DFT results

When Sr3FeSbO7 [I4mm] is calculated with r²SCAN+U and HSE06, the static permittivity is 19.
When w-BN [P6_3mc] is calculated with r²SCAN, the isochoric specific heat at 298 K is 0.638 J/(g K).